Computed values

We ran DFT (r2SCAN) on tellurium-doped HfO2 in the polar Pca2_1 phase, Te on 3.12% of cation sites (stress-free boundary conditions, one quasirandom Hf31TeO64 simulation cell, whole-cell polarization switching that swaps polar and spacer layers) (remark: the same calculation in r2SCAN+rVV10 missed its lab check; real films switch at far lower fields) and found that its Ec,int from the path's maximum slope, forward direction is 19.5 MV/cm and its Ec,int from the path's maximum slope, backward direction is 19.3 MV/cm.
We ran binary-encounter-Bethe (BEB) theory on Hartree-Fock orbitals with an ωB97M-V threshold on gaseous PdF4 (name: palladium tetrafluoride) (remark: not checked against measurements; its ionization threshold is unsure; Hartree-Fock's electronic state may differ from DFT's) and found that its total cross section for ionization by electron impact at 200 eV is 6.83 Å², its total cross section for ionization by electron impact at 500 eV is 4.69 Å² and its total cross section for ionization by electron impact at 1000 eV is 3.03 Å².
We ran transition-state theory on optB88-vdW//r²SCAN+rVV10 on the reaction Ru(tmm)(CO)3 → Ru(tmm)(CO)2* + CO (Ru(tmm)(CO)3 = tricarbonyl(trimethylenemethane)ruthenium) at a full inhibitor layer of (dimethylamino)trimethylsilane (bound by SiMe3(NMe2) + H* → SiC3H9* + C2H7N; 0.7 per nm²) on methyl-functionalized amorphous SiO2 (model of SiOCH) with 2.8 Si-CH3/nm² and 1.4 OH/nm² (cell footprint 1.45 nm², gas pressure set to 10 Pa) (remark: not checked against measurements; one patch of a glass that a learned potential made; the slab may have a lower form; with estimated vibrations) and found that its log10(net TOF / s⁻¹) at 150 °C, without competing reactions is -14.3, its log10(net TOF / s⁻¹) at 250 °C, without competing reactions is -11.7 and its log10(net TOF / s⁻¹) at 350 °C, without competing reactions is -9.9.
We ran PBEsol ΔSCF on r²SCAN+rVV10 geometries on a surface Si atom (bonded to 3 Si, and to O of the adsorbate; 3.1 Å below the adsorbate-free surface's top heavy atom; one of 4 alike) beside reacted RuO4 (split into Ru (on Si) and 4 × O (on Si)) on Cl–Si(100)(2×1) with one Si–Cl bond per dimer atom (surface concentration Γ = 0.85 nm⁻²) (remark: its lab check passed, but had no case like this; other products may be lower) and found that its Si 2p3/2 XPS binding energy referred to the vacuum level of the surface before adsorption and calibrated to a single measured peak is 105.61 eV and its Si 2p3/2 relative binding energy (substrate line set to zero) is 0.60 eV.
We ran B2GP-PLYP-D3(BJ)//ωB97X-D3(BJ) on the gas-phase dissociation SiMe3(NCO) → SiMe2(NCO) + CH3 (remark: not checked against measurements) and found that its dissociation energy at 0 K is 3.89 eV.
When CaAg2 [Imma] (r2SCAN structure, axes a < b < c) is calculated with PBEsol + Boltzmann transport with a constant mean free path (remark: not checked against measurements), the Δρ⊥/ρ0 (orbital, averaged over three axes, Bλ = 100 T·nm) is 2.6 %, the Δρ⊥/ρ0 (orbital, averaged over three axes, Bλ = 1000 T·nm) is 50 %, the orbital Δρ∥/ρ0 averaged over three axes at Bℓ = 100 T·nm is 1.6 % and the orbital Δρ∥/ρ0 averaged over three axes at Bℓ = 1000 T·nm is 23 %.
We ran ωB97M-V//PBE0-D3(BJ) on the gas-phase reaction SbMe → Sb + Me and found that its bond dissociation enthalpy, ΔH_298 is 209.7 kJ mol⁻¹, its reaction free energy at 298 K and 1 bar is 177 kJ mol⁻¹, its reaction free energy at 500 K and 1 bar is 154 kJ mol⁻¹ and its reaction free energy at 700 K and 1 bar is 130 kJ mol⁻¹.
When breakdown of CHCCH already adsorbed on N/Ti-terminated TiN(100) into CHC* and CH* is calculated with optB88-vdW//rev-vdW-DF2 (remark: not checked against measurements), the reaction energy with each species adsorbed separately is 1.30 eV.
We ran transition-state theory on r²SCAN+rVV10 on the reaction O-H* + Mo(NtBu)2(NMe2)2 → O-Mo(NtBu)2(NMe2)* + HNMe2 (Mo(NtBu)2(NMe2)2 = bis(tert-butylimido)bis(dimethylamido)molybdenum) at a full inhibitor layer of (dimethylamino)trimethylsilane (bound by SiMe3(NMe2) + H* → SiC3H9* + C2H7N; 2.7 per nm²), less one molecule per cell, on amorphous Al2O3 with 7.2 OH/nm² (cell footprint 1.11 nm², gas pressure set to 10 Pa) (remark: not checked against measurements; crowded by its periodic images; from a constrained structure, not a true saddle; one patch of a glass that a learned potential made; the slab has a lower form; the true top may be higher; with estimated vibrations) and found that its Arrhenius activation energy of the surface reaction starting from the adsorbed state at 250 °C is 0.74 eV, its log10 of the pre-exponential factor for the reaction from the adsorbed state in s⁻¹ at 250 °C is 10.2 and its log10[k(250 °C)/s⁻¹] for the adsorbed precursor state reacting is 3.0.
We ran rev-vdW-DF2 on r²SCAN+rVV10 geometries on one W atom on free-standing monolayer 1H-WSe2 with a vacancy of one W and all its six Se neighbours (remark: not checked against measurements; the empty opening is metastable; leaving the opening costs more) and found that its through-sheet diffusion barrier from where the atom lands is 0.85 eV.
When the TiSi2(131) surface step CH2NH2(ad) → CH2NH(ad) + H(ad) (Strukturbericht C54, Si/Ti-terminated, cell edges a < b < c) is calculated with harmonic transition-state theory on RPBE//rev-vdW-DF2, the log10(k1/s⁻¹), forward step, T = 200 °C is 3.9, the log10(k1/s⁻¹), forward step, T = 300 °C is 5.5, the log10(k1/s⁻¹), forward step, T = 400 °C is 6.6 and the common logarithm of the rate constant of the back reaction in s⁻¹ per site, at 300 °C and unit coverages is 5.3.
We ran B2GP-PLYP-D3(BJ)//ωB97X-D3(BJ) on dissociative electron attachment to gas-phase HNO yielding O⁻ and NH (remark: not checked against measurements) and found that its reaction threshold energy from thermochemistry at 0 K is 3.48 eV.
We ran a collision-limit estimate on PBE0-D3(BJ) on the gas-phase reaction Ta(vinyl)F4 → TaF4 + vinyl (remark: not checked against measurements) and found that its common logarithm of an upper bound on the high-pressure-limit rate constant in s⁻¹ at 200 °C is -15.9, its common logarithm of an upper bound on the high-pressure-limit rate constant in s⁻¹ at 300 °C is -9.8 and its common logarithm of an upper bound on the high-pressure-limit rate constant in s⁻¹ at 400 °C is -5.5.
When the Mn-C pair (Mn on Cu's site and interstitial C) in Cu [Fm-3m] (108-site supercell, 4.05 Å apart, sharing 1 host neighbour, C beside 6 Cu) is calculated with DFT (r2SCAN), the V_rel(pair) − ΣV_rel(isolated defects) is 0.0 Å3, the max. displacement of a matrix atom is 0.14 Å, the Bader charge on Mn is 0.72 e, the minimum Mn-Cu distance is 2.53 Å, the distance of the manganese atom from its nominal lattice position is 0.03 Å and the Bader charge on C is -0.94 e.
We ran PBEsol + Landauer transport on O at the Σ3 (111)[1-10] symmetric tilt grain boundary (coherent twin) in fcc Rh (interstitial, 5.33 solute atoms per nm²) (remark: the same calculation in r2SCAN missed its lab check on pure metals' clean boundaries; the solute hardly binds there; the solute's site lies off the boundary plane; may not be converged) and found that its excess specific resistance relative to the clean boundary is 0.39 fΩ m², its ASR (area-specific resistance) is 0.468 fΩ m², its average reflection probability R is 50.9 % and its conductance per area from the Landauer formula is 1.087 ×10¹⁵ S/m².
We ran r²SCAN+rVV10 on anatase TiO2 (001) (bulk I41/amd, free-standing slab, 6 cation layers) (2×2 cell, with 1 × (3 O replaced by 2 N) on each face per 57 Å² cell) (remark: not checked against measurements) and found that its mean QTAIM charge of the cations in cation plane 1 from the surface (top and bottom averaged) is 2.19 e, its mean QTAIM charge of the cations in cation plane 2 from the surface (top and bottom averaged) is 2.29 e and its mean QTAIM charge of the cations in cation plane 3 from the surface (top and bottom averaged) is 2.36 e.
We ran r²SCAN on HSE06 geometries on interstitial N in InGaZnO4 [P2/m] (Ga and Zn ordered in rows, charge +2, spin 1/2, about Cs symmetry, nucleus: N with 2 O at 1.33 to 1.36 Å and 1 In at 2.20 Å, part of the defect and with the most spin) and found that its quadrupolar coupling constant CQ for nitrogen-14 is 5.23 MHz and its integrated spin magnetization in the atom's Voronoi volume is 0.660 electrons.
When gaseous NFCl⁻ (triplet, in loosely held pieces, anion of: chlorofluoronitrogen) is calculated with ωB97X-D3(BJ) (remark: a ground state's spin is unsure), the zero-point energy is 0.081 eV.
When Zr on Mo's site at the top of the slip by 1/2[11-1] on (112) in molybdenum [Im-3m, No. 229] is calculated with DFT (r2SCAN), the Bader charge on Zr at the site closest to the fault plane is 1.20 e, the nearest-neighbour distance of Zr at the site closest to the fault plane is 2.786 Å, the QTAIM charge of Zr at a site remote from the fault is 1.19 e, the distance between Zr and its closest neighboring atom, far from the fault is 2.776 Å and the relaxation volume at a bulk-like site far from the fault plane is 4.7 Å3.
When an O atom (bonded to 3 In; 2.99 Å from the defect) at interstitial H (charge -1; as a hydroxyl; nearest metals In at 2.6 Å, In at 2.7 Å, In at 2.7 Å, In at 3.2 Å and In at 3.2 Å) in amorphous In2O3 is calculated with LAK on r²SCAN geometries (remark: such values missed their lab check; a learned potential made the glass; it may ionize in a larger cell; metals trap two of the electrons, and in HSE06 such forms are almost never as stable as charge +1; includes a lasting rearrangement of the glass), the C_Q(¹⁷O) is 3.19 MHz.
We ran optB88-vdW//rev-vdW-DF2 on SiCl2I2 adsorbed on the Si-terminated NbSi2(10-12) surface (remark: the same calculation in rev-vdW-DF2 missed its lab check on binding energies) and found that its adsorption Gibbs free energy ΔG_ads(T, p) at T = 200 °C and p = 10 Pa, harmonic approximation is 0.59 eV, its adsorption Gibbs free energy ΔG_ads(T, p) at T = 300 °C and p = 10 Pa, harmonic approximation is 0.85 eV and its adsorption Gibbs free energy ΔG_ads(T, p) at T = 400 °C and p = 10 Pa, harmonic approximation is 1.11 eV.
When the gas-phase oxidative addition Ir(acac)(CO)2 + N2H4 → Ir(acac)(NH2)2(CO)2 (acac: acetylacetonate) is calculated with transition-state theory with Eckart tunneling on PW6B95-D3(BJ)//ωB97X-D3(BJ) (remark: the same calculation in ωB97M-V missed its lab check on rates; spin-contaminated; may be far slower at low pressure), the log₁₀ of the rate coefficient in cm³ molecule⁻¹ s⁻¹ at 100 °C in the high-pressure limit is -42.5, the log₁₀ of the rate coefficient in cm³ molecule⁻¹ s⁻¹ at 200 °C in the high-pressure limit is -36.5, the log₁₀ of the rate coefficient in cm³ molecule⁻¹ s⁻¹ at 300 °C in the high-pressure limit is -32.6 and the log₁₀ of the rate coefficient in cm³ molecule⁻¹ s⁻¹ at 400 °C in the high-pressure limit is -29.7.
We ran RPBE//r²SCAN+rVV10 on iodoethane adsorbed on bare W(110) (1.13 nm² cell) (remark: not checked against measurements) and found that its energy of molecular adsorption, with negative values meaning bound is -0.48 eV.
We ran PBEsol ΔSCF on r²SCAN+rVV10 geometries on an O atom (in O3Ru; bonded to Ru; one of 2 alike) of reacted RuO4 (split into O3Ru (on Ge and Si) and O (on Si)) on Si0.5Ge0.5(100)-(2×1), with one H on each dimer atom (coverage 0.82 per nm²) (remark: its lab check passed, but had no case like this; one random arrangement of the alloy; other products may be lower; less sure, as electrons probably drifted into a level that the hole pulls down) and found that its O 1s XPS binding energy referred to the vacuum level of the surface before adsorption and calibrated to a single measured peak is 535.20 eV.